an O vacancy near the interface of orthorhombic Hf0.5Zr0.5O2(100) on amorphous SiO2, 0.3 Å into the orthorhombic Hf0.5Zr0.5O2 from interface 1, at a site bonded to 1 Hf + 1 Si + 1 Zr / HISS (remark: one site in one model; shallow levels aren't counted) / equilibrium defect charge state for E_F at the orthorhombic Hf0.5Zr0.5O2 VBM: 2 e / lowest-formation-energy charge state at the CBM of orthorhombic Hf0.5Zr0.5O2: -2 e